{"formula": "Sb3AsSe3", "sg": "R3m", "case": "uniaxially strained by +2.4% along [1-100]", "xc": "r²SCAN+rVV10", "strain energy E_s [meV/atom]": 1.035, "σ (uniaxial, tension positive) [GPa]": 0.447}